compound, case, method, remark, result
amorphous Ga-Zn oxide (Ga:Zn = 1:5), "O atom (bonded to 1 Ga and 3 Zn; 2.86 Å from the defect) at an O vacancy holding two H (charge +2; as one H on metal and a hydroxyl; the missing O was bonded to 1 Ga and 3 Zn; nearest metals Ga at 1.7 Å, Zn at 2.1 Å, Zn at 2.1 Å, Zn at 2.3 Å and Zn at 3.4 Å)", HSE06 on r2SCAN geometries, such values missed their lab check; a learned potential made the glass, ¹⁷O quadrupolar coupling constant C_Q 3.21 MHz
amorphous In-Ga-Zn-O (In:Ga:Zn = 1:3:6), "O atom (bonded to 1 Ga and 3 Zn at 1.93 to 2.07 Å), defect-free, quenched sample 7", r2SCAN with semicore states, such values missed their lab check; a learned potential made the glass, ¹⁷O quadrupolar coupling constant C_Q 1.20 MHz
amorphous In-Ga-Zn-O (In:Ga:Zn = 1:4:1), "O atom (bonded to 2 Ga and 1 Zn at 1.82 to 2.08 Å), defect-free, quenched sample 7", r2SCAN with semicore states, such values missed their lab check; a learned potential made the glass, ¹⁷O quadrupolar coupling constant C_Q 4.70 MHz
amorphous ternary oxide containing indium and zinc in a mole ratio of 5 to 1, "O atom (neighbours In at 2.10 Å (which has 5 O), In at 2.11 Å (6 O), In at 2.19 Å (6 O); 2.38 Å from the defect) at interstitial H (charge -1; as H on metal; nearest metals In at 1.8 Å, In at 2.1 Å, In at 2.8 Å, In at 3.1 Å and In at 3.2 Å)", r²SCAN, such values missed their lab check; a learned potential made the glass; usually not the lowest form at this charge, ¹⁷O quadrupolar coupling constant C_Q 3.92 MHz; asymmetry parameter of the nuclear quadrupole interaction 0.66
amorphous In-Ga-Zn-O (In:Ga:Zn = 2:3:1), "O atom (bonded to 3 Ga; 3.46 Å from the defect) at interstitial H (charge -1; as a hydroxyl; nearest metals Ga at 2.3 Å, Ga at 2.4 Å, In at 2.7 Å, In at 2.8 Å and In at 3.0 Å)", HSE06 on r2SCAN geometries, "such values missed their lab check; a learned potential made the glass; metals trap two of the electrons, and in HSE06 such forms are almost never as stable as charge +1; includes a lasting rearrangement of the glass", ¹⁷O quadrupolar coupling constant C_Q 5.70 MHz
amorphous In-Ga oxide (In:Ga = 2:1), "O atom (bonded to 2 In and 1 Ga; 2.53 Å from the defect) at interstitial H (charge -1; as H on metal; nearest metals In at 1.8 Å, In at 1.8 Å, Ga at 3.0 Å, Ga at 3.1 Å and In at 3.3 Å)", HSE06 on r2SCAN geometries, such values missed their lab check; a learned potential made the glass; usually not the lowest form at this charge, ¹⁷O quadrupolar coupling constant C_Q 5.30 MHz
amorphous ternary oxide containing gallium and zinc in a mole ratio of 5 to 1, "O atom (bonded to 3 Ga at 1.80 to 2.01 Å) (the higher in coupling of 2 such), defect-free, quenched sample 6", r2SCAN with semicore states, such values missed their lab check; a learned potential made the glass, ¹⁷O quadrupolar coupling constant C_Q 5.78 MHz
amorphous In-Ga-Zn-O (In:Ga:Zn = 2:1:1), "O atom (bonded to 2 In, 1 Ga and 1 Zn; 3.32 Å from the defect) at an O vacancy holding one H (charge -1; as H on metal; the missing O was bonded to 1 In, 1 Ga and 1 Zn; nearest metals Zn at 1.5 Å, Ga at 1.8 Å, In at 2.0 Å, Ga at 2.7 Å and Zn at 3.5 Å)", LAK on r2SCAN geometries, "such values missed their lab check; a learned potential made the glass; the structure isn't a minimum in HSE06; it may ionize in a larger cell; metals trap two of the electrons, and in HSE06 such forms are almost never as stable as charge +1", ¹⁷O quadrupolar coupling constant C_Q 2.76 MHz
amorphous In-Ga-Zn-O (In:Ga:Zn = 1:1:2), "O atom (neighbours Zn at 1.96 Å (which has 4 O), Zn at 1.99 Å (3 O), Zn at 2.05 Å (4 O), In at 2.08 Å (6 O); 2.52 Å from the defect) at an O vacancy with one H 2.1 Å away (charge -1; as H on metal; the missing O was bonded to 2 Ga and 1 Zn; the metals nearest to the vacant site are Ga at 1.4 Å, Ga at 1.4 Å, Zn at 2.1 Å, In at 3.1 Å and Zn at 3.1 Å)", HSE06 on r2SCAN geometries, "such values missed their lab check; a learned potential made the glass; metals trap two of the electrons, and in HSE06 such forms are almost never as stable as charge +1", ¹⁷O quadrupolar coupling constant C_Q -3.57 MHz; asymmetry parameter of the nuclear quadrupole interaction 0.23
amorphous ternary oxide containing indium and gallium in a mole ratio of 1 to 5, "O atom (bonded to 3 Ga; 3.75 Å from the defect) at interstitial H (charge +1; as a hydroxyl; nearest metals Ga at 2.5 Å, In at 2.6 Å, Ga at 2.6 Å, In at 2.6 Å and Ga at 2.7 Å)", HSE06 on r2SCAN geometries, such values missed their lab check; a learned potential made the glass, ¹⁷O quadrupolar coupling constant C_Q 4.57 MHz
amorphous In-Ga-Zn oxide (In:Ga:Zn = 3:1:1), "O atom (bonded to 3 In; 3.78 Å from the defect) at an O vacancy (charge 0; the missing O was bonded to 2 In and 2 Zn; nearest metals Zn at 1.4 Å, Zn at 1.5 Å, In at 2.4 Å, In at 2.6 Å and Zn at 3.6 Å)", HSE06 on r2SCAN geometries, such values missed their lab check; a learned potential made the glass, ¹⁷O quadrupolar coupling constant C_Q 6.51 MHz
amorphous ternary oxide containing gallium and zinc in a mole ratio of 1 to 1, "O atom (bonded to 4 Zn at 1.90 to 1.99 Å), defect-free, quenched sample 6", r2SCAN with semicore states, such values missed their lab check; a learned potential made the glass, ¹⁷O quadrupolar coupling constant C_Q -2.33 MHz
amorphous ternary oxide containing gallium and zinc in a mole ratio of 2 to 1, "O atom (bonded to 2 Ga and 1 Zn at 1.78 to 2.02 Å), defect-free, quenched sample 7", r2SCAN with semicore states, such values missed their lab check; a learned potential made the glass, ¹⁷O quadrupolar coupling constant C_Q 5.71 MHz
amorphous ternary oxide containing indium and zinc in a mole ratio of 1 to 2, "O atom (bonded to 3 In and 1 Zn; 3.16 Å from the defect) at an O vacancy holding two H (charge 0; as two H on metals; the missing O was bonded to 2 In and 2 Zn; nearest metals In at 2.1 Å, Zn at 2.2 Å, Zn at 2.4 Å, In at 2.8 Å and Zn at 3.0 Å)", HSE06 on r2SCAN geometries, "such values missed their lab check; a learned potential made the glass; includes a lasting rearrangement of the glass; the sign means little, as η is near 1", ¹⁷O quadrupolar coupling constant C_Q 2.27 MHz
amorphous ternary oxide containing indium and zinc in a mole ratio of 2 to 1, "O atom (bonded to 3 In and 1 Zn at 2.07 to 2.19 Å), defect-free, quenched sample 6", r2SCAN with semicore states, such values missed their lab check; a learned potential made the glass, ¹⁷O quadrupolar coupling constant C_Q 2.08 MHz
amorphous ternary oxide containing indium and zinc in a mole ratio of 1 to 5, "O atom (bonded to 4 Zn at 1.98 to 2.14 Å), defect-free, quenched sample 5", r2SCAN with semicore states, "such values missed their lab check; a learned potential made the glass; the sign means little, as η is near 1", ¹⁷O quadrupolar coupling constant C_Q -3.43 MHz
amorphous ternary oxide containing indium and gallium in a mole ratio of 1 to 2, "O atom (bonded to 2 In and 1 Ga at 1.89 to 2.10 Å), defect-free, quenched sample 5", LAK on r2SCAN geometries, such values missed their lab check; a learned potential made the glass, ¹⁷O quadrupolar coupling constant C_Q 4.61 MHz
amorphous In-Ga-Zn oxide (In:Ga:Zn = 3:1:2), "O atom (bonded to 4 In; 3.38 Å from the defect) at an O vacancy with one H 2.0 Å away (charge -1; as H on metal; the missing O was bonded to 3 In; the metals nearest to the vacant site are In at 1.7 Å, In at 1.7 Å, In at 2.2 Å, Ga at 3.6 Å and Ga at 3.6 Å)", LAK on r2SCAN geometries, "such values missed their lab check; a learned potential made the glass; metals trap two of the electrons, and in HSE06 such forms are almost never as stable as charge +1", ¹⁷O quadrupolar coupling constant C_Q 3.10 MHz
amorphous ternary oxide containing indium and gallium in a mole ratio of 3 to 1, "O atom (bonded to 2 In and 1 Ga at 1.86 to 2.16 Å), defect-free, quenched sample 7", r2SCAN with semicore states, such values missed their lab check; a learned potential made the glass, ¹⁷O quadrupolar coupling constant C_Q 4.54 MHz
amorphous In-Ga-Zn-O (In:Ga:Zn = 1:3:2), "O atom (bonded to 1 In, 1 Ga and 1 Zn; 2.86 Å from the defect) at an O vacancy (charge 0; the missing O was bonded to 2 Ga and 1 Zn; nearest metals Ga at 1.5 Å, Ga at 1.6 Å, Zn at 1.9 Å, Ga at 3.5 Å and Zn at 3.5 Å)", HSE06 on r2SCAN geometries, such values missed their lab check; a learned potential made the glass, ¹⁷O quadrupolar coupling constant C_Q -3.37 MHz
amorphous In-Ga-Zn oxide (In:Ga:Zn = 2:1:3), "O atom (bonded to 2 In and 2 Zn; 3.82 Å from the defect) at interstitial H (charge -1; as a hydroxyl; nearest metals Zn at 2.5 Å, In at 2.5 Å, Zn at 2.5 Å, Zn at 2.6 Å and In at 2.7 Å)", r²SCAN, "such values missed their lab check; a learned potential made the glass; it may ionize in a larger cell; metals trap two of the electrons, and in HSE06 such forms are almost never as stable as charge +1", ¹⁷O quadrupolar coupling constant C_Q 1.35 MHz; asymmetry parameter of the nuclear quadrupole interaction 0.88
amorphous In-Ga-Zn-O (In:Ga:Zn = 2:1:2), "O atom (bonded to 3 In and 1 Zn; 2.82 Å from the defect) at an O vacancy holding two H (charge +2; as one H on metal and a hydroxyl; the missing O was bonded to 3 In and 1 Zn; nearest metals Zn at 1.9 Å, In at 2.1 Å, In at 2.2 Å, Ga at 3.7 Å and In at 3.8 Å)", r²SCAN, such values missed their lab check; a learned potential made the glass, ¹⁷O quadrupolar coupling constant C_Q -3.30 MHz; asymmetry parameter of the nuclear quadrupole interaction 0.36
amorphous In-Ga-Zn-O (In:Ga:Zn = 3:2:1), "O atom (bonded to 1 In and 2 Ga; 2.78 Å from the defect) at an O vacancy holding two H (charge 0; as two H on metals; the missing O was bonded to 1 In, 1 Ga and 1 Zn; nearest metals Ga at 1.8 Å, Zn at 1.9 Å, In at 2.2 Å, Ga at 3.2 Å and Ga at 3.5 Å)", r²SCAN, such values missed their lab check; a learned potential made the glass, ¹⁷O quadrupolar coupling constant C_Q 5.93 MHz; asymmetry parameter of the nuclear quadrupole interaction 0.44
amorphous In-Ga-Zn-O (In:Ga:Zn = 1:1:4), "O atom (bonded to 1 In, 1 Ga and 2 Zn; 3.72 Å from the defect) at interstitial H (charge +1; as a hydroxyl; nearest metals Zn at 2.4 Å, In at 2.5 Å, Zn at 2.5 Å, In at 2.6 Å and Zn at 2.7 Å)", HSE06 on r2SCAN geometries, such values missed their lab check; a learned potential made the glass; includes a lasting rearrangement of the glass, ¹⁷O quadrupolar coupling constant C_Q 3.77 MHz